First-principles data

Within r²SCAN ΔSCF on r²SCAN+rVV10 geometries, a Nb atom (bonded to 5 Cl, and to O of the surface) of intact adsorbed NbCl5 on α-cristobalite SiO2(101) with 2.4 OSiMe3 and 2.4 OH per nm² (coverage 0.61 per nm²) (remark: its lab check passed, but had no case like this; one of several forms of this termination; its calibration, in a metal, may not carry over; less sure, as electrons probably drifted into a level that the hole pulls down; less sure for a transition metal in a compound) is found to have a Nb 3d5/2 core ionization energy (relative to the vacuum level of the surface with no adsorbate, calibrated using one experimental peak) of 212.97 eV.

Within r²SCAN+rVV10, the reaction SiH3CH3(g) → SiH3* + CH3* (dissociative adsorption; SiH3 goes to the Sn atom and CH3 to the Ge atom) at the two atoms of one dimer (bare Ge and bare Sn) on otherwise H-covered Ge(001)-2×1 (2.56 nm² cell) (remark: the saddle covers only part of the step) is found to have a ΔZPE‡ (transition state minus adsorbed state) of 0.00 eV and a zero-point correction to E$_{TS}$, with the separated reactants as the zero of energy of 0.02 eV.

Within r²SCAN+rVV10, the band of the rock of CH3 bonded to N (mixed with the N-C stretch of CH3 bonded to N; the highest in wavenumber of 4 such; one mode per cell) at the reacting site after the step SiMe3(NMe2) → SiMe3* + NMe2* on clean hexagonal La$_{2}$O$_{3}$(0001) (in-plane cell area of 1.2 nm²) (remark: the product may have lower forms) is found to have a portion of the band attributable to the stated motion of 72 %.

Within optB88-vdW//rev-vdW-DF2, breakdown of Ti(CH$_{3}$)Cl$_{2}$ already adsorbed on Si/Ti-terminated Ti$_{5}$Si$_{3}$(0001) into TiCl$_{2}$* and CH$_{3}$* (remark: this method puts whole depositions too far uphill; the program warned about an electronic state) is found to have a reaction energy at infinite separation of the adsorbed species of -0.57 eV.

Within r²SCAN on r²SCAN+rVV10 geometries, a freestanding HfO$_{2}$ membrane with ($\bar{1}$11) faces and 6 cation layers, derived from the monoclinic P21/c polymorph (2 H$_{2}$O adsorbed on each surface per 44 Å² cell) (remark: the same calculation in r2SCAN+rVV10 missed its lab check) is found to have a surface formation energy (mean of both faces, relative to the crystal and free H2O at 0 K) of 0.22 J m-2 and a ΔE per adsorbed H$_{2}$O with respect to the clean film (negative when adsorption is favored) of -1.415 eV.

the gas-phase reaction Ni(CO)3(NCMe) → Ni(CO)2(NCMe) + CO (NCMe: acetonitrile) was studied in a collision-limit estimate on ωB97M-V//PBE0-D3(BJ) (remark: not checked against measurements; unsure, as CCSD(T) disagrees), where its log₁₀ of the upper-bound high-pressure-limit rate coefficient in s⁻¹ at 200 °C equals 8.3.

Within PBEsol, the band of the symmetric Ru-C stretch of CH bonded to two C and Ru (one mode per cell) at the reacting site after the step RuCp2 → Ru(C5H5)* + C5H5* on bare Al(111) surface (in-plane cell area of 1.1 nm²) (remark: the product may have lower forms) is found to have a mean length of the bonds involved in the stretch of 2.233 angstrom.

Within r²SCAN on HSE06 geometries, a complex of Zn incorporated on the Ga sublattice and a vacancy on the O sublattice (ZnGa–VO) in β-Ga$_{2}$O$_{3}$ (space group C2/m) (charge 0, spin 1/2, on the O site with 3 Ga at a mean 1.91 Å and the Ga site with 6 O at a mean 2.00 Å, about C1 symmetry, nucleus: Ga with 3 O at 1.84 to 1.88 Å, with the most spin) (remark: this charge is never the stable one) is found to have a ⁶⁹Ga quadrupole coupling constant of 18.0 MHz and a Voronoi atomic spin population ρ of 0.453 electrons.

an As vacancy with added S near the interface of Al2O3 on cation-terminated In0.5Ga0.5As(001) (2.0 Å into the In0.5Ga0.5As from interface 1, the upper cation-terminated (001) face of In0.5Ga0.5As against Al2O3) was studied in HISS (remark: one site in one model; includes a wider rearrangement of the stack; not checked against measurements), where its binding energy of S relative to a free S atom (positive if bound), charge state +1 before and after binding equals 5.26 eV, its binding energy of S relative to a free S atom (positive if bound), charge state 0 before and after binding equals 4.48 eV, its binding energy of S relative to a free S atom (positive if bound), charge state -1 before and after binding equals 3.71 eV, its binding energy relative to an isolated S atom (positive if bound) with the Fermi level at the valence band maximum of In$_{0.5}$Ga$_{0.5}$As equals 5.26 eV, its binding energy with respect to free atomic sulfur for a mid-gap Fermi level in In$_{0.5}$Ga$_{0.5}$As (positive means favourable) equals 5.26 eV and its energy cost of removing the bound S as a free atom with E$_{F}$ at the conduction band edge of In$_{0.5}$Ga$_{0.5}$As equals 5.25 eV.

Within r²SCAN molecular dynamics, the recoil ejection of GeCl from the surface of HCl/Ge(100) at a coverage of 0.8 HCl per nm² (starting from the clean p(2×2) buckled-dimer surface) (individual trajectory after a 6.716 eV surface-normal kick toward the vacuum on GeCl as a whole, linked to the slab by 3 Ge–Ge bonds, its Ge located 2.04 Å below the uppermost atom, 1.28 nm² cell at 0 K) is found to have a change in potential energy ΔU at t = 16.19 fs of 0.78 eV, a change in potential energy ΔU at t = 31.59 fs of 2.06 eV, a change in potential energy ΔU at t = 51.39 fs of 3.11 eV, a change in potential energy ΔU at t = 73.39 fs of 3.67 eV, a change in potential energy ΔU at t = 99.79 fs of 3.98 eV and a change in potential energy ΔU at t = 128.39 fs of 4.43 eV.

the reaction MoO2(acac)2* → MoO2(CH3C(O)CC(CH3)O)(acac)* + H* on Mo(110) precovered with 4.6 NH per nm² (1.75 nm² cell, acac: acetylacetonate) was studied in rev-vdW-DF2, where its C-H separation at the saddle point for the dissociating bond equals 1.58 angstrom, its imaginary frequency of the transition state (magnitude, rigid slab) equals 1109 1/cm, its q$_{ads}$(TS), net Bader charge equals -2.94 e and its ΔZPE‡ (forward) equals -0.18 eV.

Within HSE06 ΔSCF on r²SCAN+rVV10 geometries, a C atom (in C2H5O; bonded to 3 H and C) of the adsorbed product of the step OH* + EtOH → OEt* + H2O on SnO$_{2}$(110) (rutile), hydroxylated, with 4.7 terminal OH/nm² and 4.7 bridging OH/nm² (adsorbed at a surface density of 0.78 × 10¹⁴ per cm²) (remark: its lab check passed, but had no case like this; the product may have lower forms) is found to have a C 1s core ionization energy (relative to the vacuum level of the surface with no adsorbate, calibrated using one experimental peak) of 289.83 eV.

Within PBEsol, a single Ni atom adsorbed on W(110) at a biaxial strain of −1.5% (remark: not checked against measurements) is found to have an adatom migration barrier for hopping in the most favorable direction of 0.509 eV.

Interstitial F (F$_\text{i}$) diffusion in hexagonal B$_{2}$Ta (space group P6/mmm) (highest-energy transition state of (001) in-plane migration, F neighboring 2 B) was studied in r2SCAN (remark: the real crystal is probably full of vacancies, unlike this ideal one; rough, from a coarse k-mesh), where its relaxation volume ΔV$_{rel}$ equals 14.4 Å^3.

An ordered monolayer of the aminosilane C12H29NSi (O-H* + R-SiMe2(NMe2) → O-SiMe2R* + HNMe2, R = octyl) on hydroxylated α-Al2O3(1-102), with 4.1 terminal OH and 4.1 bridging OH per nm² (2.05 molecules per nm², 1 per cell) was studied in rev-vdW-DF2, where its number of gauche defects in the tails equals 0 per cell, its average number of bonds anchoring the adsorbate to the surface equals 1 per molecule and its adsorbate–substrate bond distance r(Si–O) equals 1.66 angstrom.

K incorporated on the Zr sublattice (KZr) in HfO$_{4}$Zr (space group P2$_{1}$) (ordered phase of the alloy) was studied in r²SCAN with HSE06 band edges + a polaron self-interaction correction, where its E$_{ZPL}$ (electron capture, initial charge -2) equals 4.03 eV, its Franck–Condon relaxation energy on electron trapping by the -2 charge state equals 1.33 eV, its mean phonon energy of the q → q − 1 electron-capture transition with q = -2 equals 63 meV, its lower limit on the Huang–Rhys factor for electron capture by a center of charge -2 equals 21.2, its classical ΔE$_{b}$ for nonradiative electron capture at charge -2 equals 1.37 eV and its emission linewidth at 300 K for electron capture by the -2 charge state equals 0.74 eV.

Within DD-PBE0 on HSE06 geometries, Cu incorporated on the Si sublattice (CuSi) in β-CSi (3C polytype, charge -2, spin 1/2, about C1 symmetry, nucleus: C with 3 Si at 1.80 to 1.82 Å and 1 Cu at 2.04 Å, 2.04 Å from the atom with the most spin) is found to have a ¹³C Fermi contact term a of 9.54 MHz, a b(¹³C) (where A∥ = a + 2b) of 6.07 MHz and a Voronoi atomic spin population ρ of 0.059 electrons.

the reaction Rh(C2H4)2(acac)* → Rh(C2H4)2* + acac* on Rh(211) precovered with 5.6 Al per nm² (1.78 nm² cell, acac: acetylacetonate) was studied in RPBE//rev-vdW-DF2, where its transition-state energy referenced to the vapour-phase reactant equals -0.25 eV.

Within harmonic transition-state theory on r²SCAN+rVV10//rev-vdW-DF2, the reaction N2H4* → 2 NH2* on Ru(0001) precovered with 2.0 CH2CHCHCH2 per nm² (1.02 nm² cell) (remark: the same calculation in rev-vdW-DF2 missed its lab check on clean surfaces' barriers; any barrier to entering the layer is left out) is found to have a log10 of the reactive sticking coefficient at 300 °C, neglecting site blocking by the layer of 0.0.

Within harmonic transition-state theory on rev-vdW-DF2, the reaction NH* → H* + N* on Al/Co-terminated CoAl(110) precovered with 14.3 Al per nm² (in-plane cell area 0.91 nm²) (remark: this method missed its lab check on clean surfaces' barriers) is found to have a log10 of the forward rate constant in s⁻¹ at 200 °C of -3.2, a log10 of the forward rate constant in s⁻¹ at 300 °C of -0.3 and a log10 of the forward rate constant in s⁻¹ at 400 °C of 1.8.

argon at the coincidence-lattice interface between the (001) faces of Mo and TiN (one impurity atom per 0.79 nm², near-coincidence match of 8:9 surface cells, in-plane rotation 45°, misfit accommodated by straining TiN -0.7% and -0.7%) was studied in RPBE (remark: the same calculation in r2SCAN missed its lab check; an idealized interface, with no sites tried inside the TiN; a lower, rearranged form isn't counted), where its Rice-Wang change in work of separation per solute atom, solute on the TiN fracture surface (negative if embrittling) equals -4.71 eV.

the reaction of gaseous Ni(CH$_{2}$CHCH$_{2}$)$_{2}$ with 14/15 Si$_{3}$H$_{8}$(g) to give solid NiSi$_{2}$, 4/5 SiH$_{3}$CH$_{2}$CHCH$_{2}$(g), 9/5 C$_{2}$H$_{4}$(g) and 29/15 H$_{2}$(g) was studied in optB88-vdW//rev-vdW-DF2 (remark: this method missed its lab check, putting depositions too far uphill), where its electronic reaction energy ΔE$_{r}$ equals -1.99 eV, its Gibbs free energy change at 200 °C for gaseous reactants and products each at 1 bar equals -3.47 eV, its Gibbs free energy change at 300 °C for gaseous reactants and products each at 1 bar equals -3.77 eV and its Gibbs free energy change at 400 °C for gaseous reactants and products each at 1 bar equals -4.06 eV.

the wet-etch step in which aqueous F⁻ together with NH$_{4}$⁺ breaks the Si-O bond of Si(OSiH$_{3}$)$_{3}$-OH (cluster model for SiO$_{2}$) (associative route in 1 M pre-associated etchant with 3 extra explicit solvent waters) was studied in PBE0-D3(BJ)/SMD//B3LYP-D4 (remark: this method missed its lab check), where its activation free energy at 25 °C (largest rise from the reactants or any earlier minimum) equals 65.3 kJ mol⁻¹ and its log10 of the Eyring rate constant per bond (s⁻¹) at 25 °C and 1 M preassociated etchant equals 1.3.

Within optB88-vdW//rev-vdW-DF2, CH$_{3}$CHCH$_{2}$ adsorbed on Si-terminated IrSi(011) (axes b < a < c) with 15.3 Si per nm² adsorbed beforehand (in-plane cell area 1.57 nm²) (remark: the same calculation in rev-vdW-DF2 missed its lab check on clean surfaces; the surface itself rearranges; the layer is metastable) is found to have an E$_{ads}$ (negative if bound) of -1.85 eV and a coverage-induced change in adsorption energy from the clean surface (positive if weaker) of -0.75 eV.

Within rev-vdW-DF2, Ti(CH$_{3}$)Cl$_{2}$(ads) on TiN(100) with N/Ti termination is found to have a Ti–Cl bond length in the adsorbate of 2.32 angstrom.

The recoil ejection of SiF from the surface of Si(100)-(2×1) surface with one OH and one H per dimer (all OH on one side of the dimer row) after substitution of F for OH at 0.8 sites/nm² (SiF group with 3 Si–Si bonds to the solid and its Si at 2.11 Å below the outermost atom, launched as a whole along the outward normal, 1.18 nm² surface cell, T = 0 K) was studied in PBEsol on r²SCAN geometries (remark: the same calculation in r2SCAN missed its lab check on differences between elements' cohesive energies), where its energy required to fully detach neutral SiF without re-optimisation of either fragment equals 6.37 eV.

Within r2SCAN, an In atom (neighbours O at 2.11, 2.14, 2.15, 2.27 and 2.35 Å; H at 1.93 Å; nearest metal In at 3.19 Å; 1.93 Å from the defect) at an O vacancy holding one H (charge +1; as H on metal; the missing O was bonded to 4 In; nearest metals In at 2.1 Å, In at 2.2 Å, In at 2.3 Å, In at 2.8 Å and In at 3.8 Å) in amorphous In-Ga-Zn oxide (In:Ga:Zn = 4:1:1) (remark: such values missed their lab check, which had only other elements; a learned potential made the glass) is found to have a C_Q (e²qQ/h) of ¹¹⁵In of 240 MHz and a quadrupolar asymmetry parameter η$_{Q}$ of 0.45.

Within harmonic transition-state theory on RPBE//rev-vdW-DF2, AlH$_{2}$I* dissociating to AlHI* + H* on Al/Cu-terminated θ-CuAl$_{2}$(101) is found to have a log10 of the forward rate constant in s⁻¹ at 200 °C of 11.3, a log10 of the forward rate constant in s⁻¹ at 300 °C of 11.6, a log10 of the forward rate constant in s⁻¹ at 400 °C of 11.8, a log10 of the backward rate constant in site⁻¹ s⁻¹ at 300 °C and unit coverages of 9.4 and a log10 of the reaction probability per gas-surface collision at 300 °C of 0.0.

adsorbed TiI₄ on the Al-terminated (110) surface of Al₃Ti at a preadsorbed Al coverage of 17.1 atoms nm⁻² (periodic surface cell of 1.4 square nanometres) was studied in r²SCAN+rVV10//rev-vdW-DF2 (remark: the same calculation in rev-vdW-DF2 missed its lab check on clean surfaces; an adsorbed state may be short-lived; it may split as it lands; may include the slab's own magnetism), where its coverage-induced change in adsorption energy from the clean surface (positive if weaker) equals 0.79 eV.

InAs (F-43m) with F on 3.12% of the As sites (5.6×10²⁰ cm⁻³) (periodic array of neutral dopants, at the undoped r2SCAN+rVV10 lattice, site symmetry mm2, no spin-orbit coupling) was studied in TASK on r²SCAN geometries (remark: not checked against measurements), where its impurity scattering potential for electrons (rms matrix element times cell volume) at q = 0.90 Å⁻¹ and 1.27 eV from the conduction band edge equals 130 eV Å³.

an O vacancy near the interface of amorphous Al$_{2}$O$_{3}$ on monolayer MoS$_{2}$ (z = 2.6 Å into a-Al$_{2}$O$_{3}$ (z = 0 at interface 2), bonding neighbors: 3 Al) was studied in HSE06+D3(BJ) (remark: one site in one model; shallow levels aren't counted; a nearby site is lower; a lower state of another sort isn't counted; a lower structure may be missing), where its stable charge q (E$_{F}$ at the ML MoS$_{2}$ VBM) equals 2 e and its net charge of the most stable defect state when the Fermi level is aligned with the CBM of the MoS$_{2}$ monolayer equals 0.00 e.

The reaction NH2* + H2O2 → OOH* + NH3 (surface group's replacement) on AlN(10-10), with one NH2 on each top Al and one H on each top N (0.93 nm² cell) was studied in rev-vdW-DF2//r²SCAN+rVV10 (remark: not checked against measurements; other bonds change too), where its energy barrier relative to the adsorbed reactants equals 0.72 eV, its energy of the transition state with respect to the infinitely separated reactants equals -0.04 eV and its reverse reaction barrier, measured from an intermediate equals 0.17 eV.